Calculated properties

crystal, space group, case, theory, remark, ΔE_sub [eV]
TiMoS2Te2, P3m1, "Bi substituting for Ti, 1 in 4", DFT-r2SCAN, doubtful: it includes the strain energy of another functional's geometry, 4.3
pyrite-type NiS2, -, "Pt(Ni) center, sublattice concentration 1/8", PET-OMat-S (machine-learned potential), -, 0.4
rock-salt PbSe, Fm-3m, "Ga substituting for Pb, 1 in 16", DFT (LDA), doubtful: it includes the strain energy of another functional's geometry, 1.0
CaZn2Sb2, P-3m1, "Bi(Ca) center, sublattice concentration 1/6", DFT-PBE, -, 3.0